Calculated properties

Calculations on a 2D form of Mo2S2SeTe with HSE12s yield a calculated band gap Eg of 1.8 eV.
With r2SCAN, we obtain for high-temperature V3O5 in C2/c (external pressure of 2.5 GPa) a calculated band gap Eg of 0.0 eV. In experiments on V3O5 (P2/c) at ambient pressure, the optical gap is 0.62 eV (298 K).
Calculations on NiFeSe4 in P21/c with PBEsol+DMFT yield a calculated band gap Eg of 0.0 eV.
With optPBE-vdW, we obtain for Ga8Si3GeO4 in C2 (-1.5% biaxial strain in the (100) plane) a calculated band gap Eg of 0.0 eV.